crystal	symmetry	system	functional	remark	result
rhombohedral Bi6WO12	#148	native O interstitial	r2SCAN+rVV10 with HSE06 band edges	-	number of unpaired electrons in the +2 charge state 0.00; number of unpaired electrons in the 0 charge state 0.00; number of unpaired electrons in the -1 charge state 1; number of unpaired electrons in the -2 charge state 0.00
orthorhombic IrSbS	#61	missing S atom	r2SCAN with HSE06 band edges	further charges may be stable	number of unpaired electrons in the 0 charge state 0.00; number of unpaired electrons in the -1 charge state 1
C40 CrSi2	P6222	Sb on Si's site	r2SCAN with HSE06 band edges	further charges may be stable	number of unpaired electrons in the +1 charge state 0.00; number of unpaired electrons in the 0 charge state 1
monoclinic C10H14N8O4S2	#14	missing H atom, 4e Wyckoff site, (x, y, z) = (0.43, 0.11, 0.42)	r2SCAN+rVV10 with HSE06 band edges	-	number of unpaired electrons in the +1 charge state 0.00; number of unpaired electrons in the 0 charge state 1; number of unpaired electrons in the -1 charge state 0.00
orthorhombic Ti3Sn7O20	#65	native Ti interstitial	r2SCAN with HSE06 band edges	further charges may be stable	number of unpaired electrons in the +4 charge state 0.00; number of unpaired electrons in the +3 charge state 1; number of unpaired electrons in the +2 charge state 0.00
monoclinic Ca4LaO(BO3)3	#8	Si-on-B substitution, 4b (0.31, 0.2, 0.76)	r2SCAN with HSE06 band edges	-	number of unpaired electrons in the +1 charge state 0.00; number of unpaired electrons in the 0 charge state 1; number of unpaired electrons in the -1 charge state 0.00
rhombohedral ordered Cd0.8Zn0.2S	#160	S-on-Cd antisite defect, Wyckoff position 3a (0, 0, 0.2)	r2SCAN with HSE06 band edges	-	number of unpaired electrons in the +2 charge state 0.00; number of unpaired electrons in the +1 charge state 1; number of unpaired electrons in the 0 charge state 0.00; number of unpaired electrons in the -1 charge state 1; number of unpaired electrons in the -2 charge state 0.00
CaTiTeO6	P312	N on O's site	r2SCAN with HSE06 band edges	-	number of unpaired electrons in the +1 charge state 2; number of unpaired electrons in the 0 charge state 1; number of unpaired electrons in the -1 charge state 0.00
tetragonal Ba13Sn8Si6As22	#121	Mn-on-Sn substitution	r2SCAN+rVV10 with HSE06 band edges	-	number of unpaired electrons in the 0 charge state 5
monoclinic SbO2F	#9	missing F atom	r2SCAN with HSE06 band edges	further charges may be stable	number of unpaired electrons in the +1 charge state 0.00; number of unpaired electrons in the 0 charge state 1
monoclinic SrYF5	#15	missing F atom, Wyck. 8f, x/a = 0.24, y/b = 0.46, z/c = 0.6	r2SCAN with HSE06 band edges	further charges may be stable	number of unpaired electrons in the +1 charge state 0.00; number of unpaired electrons in the 0 charge state 1; number of unpaired electrons in the -1 charge state 0.00
orthorhombic BaMgTe2	#62	missing Ba atom	r2SCAN+rVV10 with HSE06 band edges	further charges may be stable	number of unpaired electrons in the +2 charge state 0.00; number of unpaired electrons in the 0 charge state 0.00; number of unpaired electrons in the -1 charge state 1; number of unpaired electrons in the -2 charge state 0.00